First-principles data

Task: estimate the PBEsol ΔSCF on r²SCAN+rVV10 geometries result for an I atom (bonded to Ti) of intact adsorbed TiI4 on bare Si(100) slab with p(2×2) dimer buckling (at a coverage of 0.85/nm²) (remark: its lab check passed, but had no case like this; at best metastable, as a reacted form is lower; a charge-transfer final state, so the main line may lie higher).
Answer: I 3d5/2 binding energy (referenced to the vacuum level of the adsorbate-free surface, calibrated to one measured line) 624.24 eV

Q: What does r²SCAN ΔSCF on r²SCAN+rVV10 geometries give for an I atom (bonded to Si, and to 2 Co of the surface; one of 2 alike) of intact adsorbed SiH2I2 on bare Co(0001) (coverage 1.19 per nm²) (remark: its lab check passed, but had no case like this; at best metastable, as a reacted form is lower)?
A: The binding energy of the I 3d5/2 photoemission line (zero at the Fermi level, calibrated using one measured line) is 620.74 eV.

Q: What does r²SCAN ΔSCF on r²SCAN+rVV10 geometries give for an I atom (bonded to Si) of intact adsorbed SiH2I2 on a-Al2O3 with F coverage of 7.2 nm⁻² (at a coverage of 0.90/nm²) (remark: its lab check passed, but had no case like this; one small patch, and a learned potential made the glass; the surface is metastable, as it has a lower form)?
A: The I 3d5/2 binding energy (referenced to the vacuum level of the adsorbate-free surface, calibrated to one measured line) is 626.73 eV.

Q: What does RPBE ΔSCF on r²SCAN+rVV10 geometries give for an I atom (bonded to Ti of the surface; one of 4 alike) of intact adsorbed SiI4 on bare (100) face of TiN (at a coverage of 0.86/nm²) (remark: its lab check passed, but had no case like this; partly dissociated, with a bond stretched by over 18%; at best metastable, as a reacted form is lower)?
A: The binding energy of the I 3d5/2 photoemission line (zero at the Fermi level, calibrated using one measured line) is 619.13 eV.

Q: What does PBEsol ΔSCF on r²SCAN+rVV10 geometries give for an I atom (bonded to C, and to Zr of the surface) of intact adsorbed EtI on monoclinic ZrO2(-111) hydroxylated to 4.5 bridged OH groups/nm² (at a coverage of 0.75/nm²) (remark: its lab check passed, but had no case like this)?
A: The I 3d5/2 binding energy (referenced to the vacuum level of the adsorbate-free surface, calibrated to one measured line) is 625.69 eV.

Q: What does PBEsol ΔSCF on r²SCAN+rVV10 geometries give for an I atom (in HfI3; bonded to Hf) of reacted HfI4 (split into HfI3 (on Co and Si) and I (on Co and Si)) on adsorbate-free (111) surface of CoSi2 with Si/Co/Si as its top three atomic layers (at a coverage of 0.91/nm²) (remark: its lab check passed, but had no case like this; other products may be lower)?
A: The binding energy of the I 3d5/2 photoemission line (zero at the Fermi level, calibrated using one measured line) is 619.01 eV.

Task: estimate the RPBE ΔSCF on r²SCAN+rVV10 geometries result for an I atom (bonded to Si, and to Si of the surface) of intact adsorbed SiI4 on bare Pnma-NiSi(010) (shortest cell edge along b) (at a coverage of 0.89/nm²) (remark: its lab check passed, but had no case like this; the thin slab distorts; the surface is metastable, as it has a lower form; partly dissociated, with a bond stretched by over 18%; at best metastable, as a reacted form is lower).
Answer: binding energy of the I 3d5/2 photoemission line (zero at the Fermi level, calibrated using one measured line) 619.84 eV

Q: What does PBEsol ΔSCF on r²SCAN+rVV10 geometries give for an I atom (bonded to 3 Rh of the surface) of reacted TiI4 (split into I3Ti (on Rh) and I (on Rh)) on uncovered (111) face of rhodium (at a coverage of 1.01/nm²) (remark: its lab check passed, but had no case like this; other products may be lower)?
A: The binding energy of the I 3d5/2 photoemission line (zero at the Fermi level, calibrated using one measured line) is 619.77 eV.